Computed values

compound & space group & case & method & cell parameter a [Å] & cell parameter along the b axis [Å] & cell parameter along the c axis [Å] & average nearest-neighbor distance at the 5-coordinate dopant site [Å] & change in average atomic volume [%] \\
\hline
Tl$_{2}$Pb$_{2}$Se$_{3}$ & P$\bar{1}$, no. 2 & Bi atom occupying a Pb lattice site (BiPb), site fraction 1/8 & GGA-PBEsol & 4.249 & 6.810 & 7.480 & 2.907 & -0.318 \\